Computed values

With DD-PBE0, we obtain for amorphous indium gallium oxide (3:1 In:Ga) with one O replaced by N (Fermi level at the conduction band edge, reference states ½N2 and ½O2, oxygen site with original nearest neighbors Ga (1.82 Å) and In (2.23, 2.24 Å)) (remark: a learned potential made the glass; not checked against measurements, and a related check on crystals missed; a single hole may be bound too weakly; one site in one model) a formation energy (charge 0) of 4.47 eV.

Calculations on Ni(CH2CHCH)Cp adsorbed on Si-terminated NiSi2(111) with r2SCAN+rVV10//rev-vdW-DF2 (remark: the same calculation in rev-vdW-DF2 missed its lab check) yield a formation energy (against Ni(s), CH4(g) and H2(g)) of 8.80 eV.

With r2SCAN+rVV10//rev-vdW-DF2, we obtain for CHC(C)NH2/Co(0001) (remark: the same calculation in rev-vdW-DF2 missed its lab check) a formation energy (against CH4(g), NH3(g) and H2(g)) of 4.46 eV.

With RPBE//rev-vdW-DF2, we obtain for MoBr adspecies on the Si termination of Mo5Si3(110) (remark: the same calculation in rev-vdW-DF2 missed its lab check) a formation energy (against Mo(s), HBr(g) and H2(g)) of -0.34 eV.

With DFT (r2SCAN), we obtain for an O vacancy near the SiO2/polar-GaN interfaces (depth 3.6 Å in a-SiO2 from interface 1 with the Ga face (0001) of GaN, site with 2 Si neighbours, EF = EV(GaN), referenced to isolated O2 molecules) (remark: one site in one model; not checked against measurements) a formation energy (charge 0) of 6.18 eV.

Calculations on Si(CH3)2(OH) adsorbed on Ru(0001) with RPBE//rev-vdW-DF2 (remark: the same calculation in rev-vdW-DF2 missed its lab check) yield a formation energy (against CH4(g), SiH4(g), H2O(g) and H2(g)) of -0.40 eV.

Calculations on CCHCC(ads) on IrAl(110) with Al/Ir termination with optB88-vdW//rev-vdW-DF2 (remark: the same calculation in rev-vdW-DF2 missed its lab check) yield a formation energy (against CH4(g) and H2(g)) of 6.67 eV.

With DFT (r2SCAN), we obtain for oxygen interstitial (O_i) in a-In-Ga-Zn-O with In:Ga:Zn = 1:3:2 (at a site where it rests at charge 0 as a peroxide ion, with O bonded to Ga at 1.88 Å, Zn at 2.08 Å, and O bonded to Ga at 1.84 Å, Fermi level at the conduction band minimum, against ½O2) (remark: a learned potential made the glass; not checked against measurements, and a related check on crystals missed; a single hole may be bound too weakly; one site in one model) a formation energy (charge -1) of 0.00 eV.

With optB88-vdW//rev-vdW-DF2, we obtain for BCl/Ni(111) (remark: the same calculation in rev-vdW-DF2 missed its lab check) a formation energy (against BH3(g), HCl(g) and H2(g)) of -2.38 eV.

Calculations on Ru(chd) adsorbed on Al-terminated RuAl(100) (chd: 1,3-cyclohexadiene) with RPBE//rev-vdW-DF2 (remark: the same calculation in rev-vdW-DF2 missed its lab check) yield a formation energy (against Ru(s), CH4(g) and H2(g)) of 6.79 eV.

With RPBE//rev-vdW-DF2, we obtain for SiHF adsorbed on the TiSi2 (131) facet terminated by silicon and titanium (C54 structure, a axis shortest, c axis longest) (remark: the same calculation in rev-vdW-DF2 missed its lab check; some starts fell apart, so it may be short-lived) a formation energy (against HF(g), SiH4(g) and H2(g)) of -1.79 eV.

With HSE06 (relaxed in HSE06), we obtain for one added water molecule (whole or as two hydroxyls) in amorphous In-Ga-Zn oxide (In:Ga:Zn = 2:3:1) (at a site beside a void where it rests at charge 0 as two hydroxyls, with O bonded to Ga at 2.08 Å, In at 2.20 Å, In at 2.36 Å, and O bonded to In at 2.11 Å, In at 2.22 Å, Fermi level at the conduction band minimum, against water vapour) (remark: a learned potential made the glass; not checked against measurements, and a related check on crystals missed; without dispersion; one site in one model) a formation energy (charge 0) of -0.59 eV.